Calculated properties

Task: estimate the DFT-LDA result for Pb2 S1 Se2 Sn1 [Imm2] (remark: doubtful: it includes the strain energy of another functional's geometry).
Answer: heat of formation -0.5 eV/atom

Q: What does SevenNet-0 (machine-learned potential) give for Fe3CoNi12 [Amm2]?
A: The heat of formation is 0.0 eV/atom.

Task: estimate the optB88-vdW result for PbSnSe2 [R-3m] (remark: doubtful: it includes the strain energy of another functional's geometry).
Answer: heat of formation -0.5 eV/atom

Q: What does GGA-PBEsol give for Ag1 Al6 Cu3 Sc2 [P6̄m2]?
A: The heat of formation is -0.3 eV/atom.

Task: estimate the SevenNet-l3i5 (machine-learned potential) result for Ca1 Ir1 Pt1 Sn4 Sr1 [Amm2].
Answer: heat of formation -0.7 eV/atom

Task: estimate the r²SCAN result for F6 Mg1 Mn2 [R3̄].
Answer: heat of formation -3.1 eV/atom

Q: What does r²SCAN give for Ag7AuSn [Imm2]?
A: The heat of formation is 0.0 eV/atom.

Q: What does MACE-MPA-0 (machine-learned potential) give for Ca1 Pd12 Sn3 [P4/mmm]?
A: The heat of formation is -0.5 eV/atom.

Task: estimate the HSE result for Nb2 Ru3 Ti1 [P3̄m1] (remark: doubtful: it includes the strain energy of another functional's geometry).
Answer: heat of formation -0.5 eV/atom

Task: estimate the SevenNet-l3i5 (machine-learned potential) result for strontium lanthanum gallate (SrLaGaO₄) [I4mm].
Answer: heat of formation -2.7 eV/atom

Q: What does HSE give for Al5N2PSb2 [Imm2] (remark: doubtful: it includes the strain energy of another functional's geometry)?
A: The heat of formation is -0.5 eV/atom.

Q: What does r²SCAN give for K1 Rh1 S1 Se1 [C2/m]?
A: The heat of formation is -0.9 eV/atom.